When orthorhombic SnGe2SiO8 (space group Imm2) is calculated with r²SCAN, the hole conductivity effective mass (directional harmonic mean) is 1.337 m0.
We ran r2SCAN+D3(BJ) on monoclinic WAsI (space group Pm) (-4.5% (001) biaxial strain) (remark: doubtful) and found that its largest I–ligand distance in the first coordination shell is 2.851 angstrom.
We ran r²SCAN on trigonal CaGaSiH (space group P3m1) (same cell size and shape as CaGaGeH) (remark: without LO-TO splitting) and found that its highest-frequency Γ mode without LO–TO splitting is 1219 cm-1.
We ran PBE+D3(BJ) on trigonal NbSSe (space group P-3m1) and found that its elastic stiffness constant C33 is 61.69 GPa, its elastic stiffness constant C44 is 20.21 GPa and its Poisson's ratio from the Hill-averaged bulk and shear moduli is 0.225.